With RPA, on RPBE's structures, we obtain for the cubic Pr₂PtZn(110) surface [Fm-3m] (sites: 2) a CO adsorption energy E_ads calculated within the random-phase approximation (RPA) of -0.85 eV.